Simulation summary

Q: What does PBEsol give for ordered Sn0.375Ge0.25Si0.375 (Cm, monoclinic)?
A: The K_0 is 62 GPa.

Task: estimate the LDA result for Co3Ag2Ru3 (P3m1, trigonal) (remark: not the ground state).
Answer: net magnetic moment μ 0.43 μB per atom

Q: What does PBEsol give for Ba4PBiO (I4mm)?
A: The electron band mass is 0.18 mₑ.

Q: What does PET-OMAD-S (machine-learned potential) give for KGeP (P63mc)?
A: The volume is 24.6 Å³ per atom.

Task: estimate the LDA result for AuPSeS (P1, triclinic) (remark: doubtful: it includes the strain energy of another functional's geometry).
Answer: AuPS2–AuPSe2 mixing energy (Cm endmembers as reference) 4.077 meV atom⁻¹

Q: What does PET-OMAD-S (machine-learned potential) give for ordered ZnS0.25Se0.5Te0.25 (I-42m, tetragonal) (-2% uniaxial strain parallel to [001])?
A: The volume is 22.7 Å³ per atom.

Task: estimate the rMS-RPBEl result for ScZr3 (Pmm2, orthorhombic).
Answer: E_form -0.01 eV atom⁻¹

Task: estimate the DSH result for Pb2TiF8 (C2/m, monoclinic) (with the lattice vectors of Sn2TiF8).
Answer: computed E_gap 6.38 eV

Task: estimate the HSE06+D3(BJ) result for LaBr2 (R3m).
Answer: computed E_gap 0.00 eV

Q: What does r2SCAN give for LiBiOSe (P4/nmm)?
A: The volume is 17.8 Å³ per atom.

Q: What does PBEsol+U give for rhombohedral SrUO4?
A: The static dielectric constant ε_0 is 15.7.

Q: What does r2SCAN+rVV10 give for MgBeC4 (Cmmm, orthorhombic)?
A: The ω_max(Γ) of the simulation cell is 2017 cm⁻¹.

Task: estimate the HSE06 result for SnBi4S7 (P-3m1) (+1.2% uniaxial strain along [11-20]).
Answer: computed direct gap E_g,dir 1.132 eV

Task: estimate the r2SCAN result for ZrTi2B6 (R-3m, rhombohedral).
Answer: volume 9.2 Å³ per atom

Task: estimate the BEEF-vdW result for NiAu2Zn3 (P4/mmm, tetragonal).
Answer: volume 15.2 Å³ per atom

Q: What does WC give for ordered In0.5Ga0.5Te0.5S2.5 (P1, triclinic) (remark: doubtful)?
A: The m_h* (harmonic average over directions) is 1.660 mₑ.

Q: What does sX-LDA give for ordered Ba0.5Sr0.25Ca0.25S (P2/m, monoclinic) (+2.25% uniaxial strain parallel to [100])?
A: The computed E_gap is 2.53 eV.

Q: What does WC give for Ta4GaAlC2 (P-6m2) (remark: doubtful: it includes the strain energy of another functional's geometry)?
A: The E_form is -0.58 eV atom⁻¹.

Q: What does PET-MAD-S 1.6 (machine-learned potential) give for inverse perovskite Sc3InN (-1% uniaxial strain parallel to [111])?
A: The minimum optical phonon frequency ω_min at the Γ point (imaginary modes negative) is 149.2 cm⁻¹.

Q: What does rMGGAC give for Ga2AlN2P (Imm2, orthorhombic)?
A: The m_h* (harmonic average over directions) is 0.455 mₑ.

Task: estimate the MACE-MPA-0 (machine-learned potential) result for Ge2Sn5Si (Cmm2).
Answer: E_form 0.16 eV atom⁻¹

Q: What does HSE06 give for Ga5PAsSb3 (R3m) (+0.8% biaxial strain in the (10-10) plane)?
A: The E(ε) − E(0) is 1.366 meV atom⁻¹ and the mean biaxial stress (tension positive) is 1.036 GPa.

Q: What does LDA give for ZrTe (P4/nmm, tetragonal) ((001) biaxial strain, ε = +1.2%)?
A: The E(ε) − E(0) is 3.969 meV atom⁻¹ and the mean biaxial stress (tension positive) is 2.323 GPa.

Q: What does r2SCAN give for CaYPt4Zn2 (P-6m2, hexagonal)?
A: The e-ph resistivity at 300 K (I ∥ ab) is 18.62 μΩ·cm, the phonon contribution to the c-axis resistivity at 300 K is 53.89 μΩ·cm, the electron-phonon coupling constant λ is 0.444 and the electronic mean free path at T = 300 K is 6.898 nm.